First-principles data

Crystal, Symmetry, Functional, Refractive index anisotropy (Δn), Refractive index (RI)
GaNaSeS, Ima2, "r2SCAN, of the electrons alone, at long wavelengths", 0.310, 2.323